Calculated properties

Task: estimate the optB88-vdW result for PdTa2 in I4/mcm, #140.
Answer: calculated band gap 0.00 eV

Task: estimate the optB86b-vdW result for BMoW in Cmcm, #63 (on the lattice of NbWB).
Answer: calculated band gap 0.00 eV